formula & space group & system & theory & remark & surface formation energy [J m-2] & experiment \\
\hline
Y3Ag2 & P4/mbm & (100) facet, 8.3 Å film & MACE-MPA-0 (machine-learned potential) & - & 0.8 & - \\
Ca2SbBr & P-6m2 & (11-20) surface, 7.9 Å film & PBE+D3(BJ) & doubtful: it includes the strain energy of another functional's geometry & 0.4 & - \\
wurtzite indium antimonide & - & (11-20) facet, 7.0 Å film & LDA & doubtful: it includes the strain energy of another functional's geometry & 0.5 & - \\
lithium osmate & R-3c & (11-20) facet, 10.2 Å film & PBEsol & - & 1.4 & - \\
KLiZnS2 & I-4m2 & (100) facet, 3.9 Å film & PBEsol+D3(BJ) & doubtful: it includes the strain energy of another functional's geometry & 0.6 & - \\
GaAl2As3 & I-4m2 & (100) facet, 8.0 Å film & r2SCAN+D3(BJ) & doubtful: it includes the strain energy of another functional's geometry & 0.9 & - \\
InSe & Pnnm & (010) surface, 16.7 Å film & SCAN & doubtful: it includes the strain energy of another functional's geometry & 0.8 & - \\
ordered In0.5Al0.5N & P3m1 & (11-20) facet, 8.3 Å film & PBEsol & - & 1.5 & - \\
FeCu4Al5 & P4/mmm & (101) facet, 8.6 Å film & r2SCAN & doubtful: it includes the strain energy of another functional's geometry & 1.8 & - \\
PdNiGeSi & P21/m & (001) surface, 6.0 Å film & PET-OMat-S (machine-learned potential) & - & 1.0 & - \\
BaSnS2 & P2_1/c & (010) facet, 6.0 Å film & PBE+D3 & - & 0.4 & - \\
alpha-Ti & P63/mmc & (0001) surface, 4.6 Å film & PBE & doubtful: it includes the strain energy of another functional's geometry & 1.9 & Ti (P63/mmc): mean surface energy 1.7 J/m² \\
β1-NiZn & - & (110) facet, 5.7 Å film & LDA & doubtful: it includes the strain energy of another functional's geometry & 2.6 & - \\
PdCo2Si6 & P-3m1 & (10-11) facet, 9.3 Å film & MACE-MPA-0 (machine-learned potential) & - & 1.2 & - \\
Ti2Si3Ge & C2 & (100) surface, 4.2 Å film & PET-OMat-S (machine-learned potential) & - & 1.4 & - \\
Mg2Sn3O8 & C2/m & (100) surface, 9.9 Å film & PBEsol & - & 0.5 & - \\